{"compound": "clean p(2×2)-reconstructed Si0.5Ge0.5(100) surface with asymmetric dimers", "system": "C atom (bonded to 3 H and C) of intact adsorbed EtOH, surface concentration Γ = 0.82 nm⁻²", "method": "r2SCAN+rVV10", "remark": "one random arrangement of the alloy", "C–H bond length [angstrom]": 1.09, "C–C bond length [angstrom]": 1.50, "Δz above the uppermost heavy atom of the adsorbate-free surface [angstrom]": 2.6}